| Compound | Symmetry | System | Method | Remark | Result | measured |
|---|---|---|---|---|---|---|
| TiSiO4 | Cmmm, No. 65 | - | GGA-PBE | doubtful | lowest zone-center optical phonon frequency (negative if imaginary) 25.68 cm⁻¹; one-third of the trace of the high-frequency dielectric tensor 5.748; static refractive index n(0) averaged over directions 2.398 | - |
| BaCuHfO4 | I4mm, No. 107 | - | GGA-PBE | doubtful | N(E) within ~0.2 eV of E_F 0.095 states/eV per atom | - |
| Y3Sc2InN6 | Pm, No. 6 | - | GGA-PBEsol | - | average volume per atom 13.0 A^3/atom | - |
| beta′-NbRu | - | - | PW91 | doubtful: it includes the strain energy of another functional's geometry | energy relative to the CsCl-type phase -26.02 meV per atom | - |
| AlSb | F-43m | - | B3PW91 | - | calculated E_g 2.22 eV | band gap 1.6 eV (300 K) |
| Ca2SnPBr3 | P4/mmm, No. 123 | - | AM05 | - | N(E) within ~0.2 eV of E_F 0.109 states/eV per atom | - |
| Ta3Nb3Si2 | R32 | - | GGA-PBEsol | - | density ρ 11.21 g/cm^3; average distance from each atom to its closest neighbor 2.608 Å; lattice parameter along the a axis 7.166 Å; c lattice constant 8.776 Å; average Si-site bond length (12 nearest neighbors) 2.832 Å | - |
| NbVC | P3m1, No. 156 | +1.5% biaxial strain in the (11-20) plane | vdW-DF-cx | - | N(E) within ~0.2 eV of E_F 0.539 states/eV per atom; energy difference ΔE with respect to the unstrained lattice 7.733 meV per atom; average in-plane stress (tensile positive) 6.690 GPa | - |